{"compound": "wurtzite CoO(0001) with 5.7 bridging OH per nm² (a model of cobalt's native oxide) versus methylated amorphous SiO2 (a model of SiOCH), with 2.8 Si-CH3 and 1.4 OH per nm²", "system": "initial uptake of bis(ethylcyclopentadienyl)ruthenium after the inhibitor butanethiol (100 Pa; a layer with a one-molecule gap in each cell wherever it stays), p_precursor = 10 Pa", "method": "transition-state theory on r²SCAN+rVV10 (no better than guessing on published processes)", "remark": "this method missed its lab check on sticking probabilities; first steps on ideal surfaces, not a film's selectivity; one patch of a glass that a learned potential made; the slab may have a lower form; this approach missed its lab check on selectivity; uptake on SiOCH may be too high; uptake on oxidised Co may be too low", "base-10 logarithm of the oxidized-Co-to-SiOCH uptake rate ratio at 250 °C": -11.0, "base-10 logarithm of the oxidized-Co-to-SiOCH uptake rate ratio at 350 °C": -10.1}